Computed values

Task: estimate the PET-OMat-S (machine-learned potential) result for ZrWSi (Fmmm).
Answer: compression modulus 187 GPa

Task: estimate the B1WC result for Ag2Al2STeSe2 (C2) (+0.5% biaxial strain in the (001) plane).
Answer: calculated lowest direct band-gap energy E_dir 2.195 eV

Task: estimate the GGA-PBEsol result for orthorhombic In3 Nb5 (Cmmm, no. 65) (remark: without LO-TO splitting).
Answer: highest Γ-point phonon frequency 239 cm⁻¹

Q: What does GGA-PBEsol give for tetragonal Ag1 Cd1 Ge1 Na1 Se4 (I4̄, no. 82) (uniaxial strain ε = +1% along [100]) (remark: without LO-TO splitting)?
A: The highest Γ-point phonon frequency is 270 cm⁻¹.

Task: estimate the GW (G0W0 from r2SCAN) result for orthorhombic Ba1 Li1 S1 Sc1 Se2 (Cmcm, no. 63) ((100)-plane biaxial strain: +2%).
Answer: calculated band-gap energy 2.65 eV

Task: estimate the GGA-PBEsol result for FeCo4Mn (P6/mmm) (remark: doubtful).
Answer: lattice constant a 3.903 Å, unit-cell parameter c 4.842 Å, crystallographic density D_x 9.006 g cm⁻³, average nearest-neighbor distance ⟨d_NN⟩ 2.309 Å, shortest center-to-vertex distance in the Mn coordination polyhedron 2.421 Å and longest Mn–neighbour distance in the first coordination sphere 2.569 Å

Q: What does PET-MAD-S 1.6 (machine-learned potential) give for tetragonal Au2 Ba1 Mg2 (I4/mmm, no. 139)?
A: The E_form is -0.66 eV per atom.

Task: estimate the OFR2 result for rhombohedral Nb3 Ti2 (R3̄m, no. 166).
Answer: mean density of states in a window of roughly ±0.2 eV centred on E_F 1.519 states/eV per atom